We ran rVV10 on a neutral S vacancy (site 4 of 5) in Hf2Ti2S5Se3 in Pm (24-atom cell) and found that its density of states within about 0.4 eV of the Fermi energy is 0.520 states/eV per atom.
We ran DFT-r2SCAN on Pt₅Cu₇ in #12 and found that its a is 8.838 Å, its b is 8.136 Å and its lattice parameter c is 4.508 Å.
We ran DFT-HSE06 on the (100) surface of Sr₂Ag₂NiO₂Se₂ in #139 (7.9 Å film) (remark: doubtful) and found that its electron affinity χ is 2.98 eV.
When Ti₅Mo₃N₄ in #25 is calculated with TM, the density of states within about 0.4 eV of the Fermi energy is 0.647 states/eV per atom.
When the (100) surface of RbCl₂ in #139 (11.2 Å film) is calculated with DFT-PBEsol, the electron affinity χ is 3.80 eV.
When the Se_V defect in scheelite-type ScVO₄ in #88 (1 in 8) is calculated with DD-RSH-CAM, the calculated E_LUMO − E_HOMO is 3.845 eV, the total magnetization of the cell is 1 μB and the largest single-site spin moment (m_max) is 0.840 μB.
When Ge₂C in #141 is calculated with DFT-PBEsol, the density of states within about 0.2 eV of the Fermi energy is 0.188 states/eV per atom.
We ran DFT-HSE06 on a neutral Ge-on-Ca antisite in Ca3Ru4Ge4 in I-43m (44-atom cell, from the pure elements) (remark: doubtful: it includes the strain energy of another functional's geometry) and found that its ΔE_f is 2.52 eV.